The V_Sn^{0} defect in ordered Sn0.25Ge0.75 (No. 42) (32-atom cell, Sn-rich) was studied in LAK (remark: doubtful: it includes the strain energy of another functional's geometry), where its defect formation energy equals 2.23 eV. The V_Li^{0} defect in chalcopyrite lithium indium telluride (No. 122) (32-atom cell, from the pure elements) was studied in DFT-PBEsol (remark: doubtful), where its defect formation energy equals 2.57 eV. A neutral O vacancy (4-fold site) in MgTiO3 (C2/m) (30-atom cell, from the pure elements) was studied in DFT-r2SCAN, where its defect formation energy equals 6.01 eV. Within SevenNet-l3i5 (machine-learned potential), a neutral O vacancy in CaPd3O4 (Pm-3n) (32-atom cell, from the pure elements) is found to have a defect formation energy of 2.17 eV. Within DFT-PBE, the C_i^{0} defect in pyrite-type silicon diarsenide (No. 205) (24-atom cell, As-rich) is found to have a defect formation energy of 2.44 eV. The O_i^{0} defect in PbCdSSe (No. 160) (28-atom cell, from the pure elements) was studied in optB88-vdW (remark: doubtful: it includes the strain energy of another functional's geometry), where its defect formation energy equals -0.82 eV. Within DFT-PBE, a neutral Al-on-Co antisite (site 2 of 3) in RuCo5Al6 (P4/mmm) (24-atom cell, from the pure elements) is found to have a defect formation energy of 1.44 eV. Within PET-OMAD-S (machine-learned potential), a neutral Ti-on-Zr antisite in HfZrTiN3 (Imm2) (30-atom cell, from the pure elements) is found to have a defect formation energy of 0.10 eV.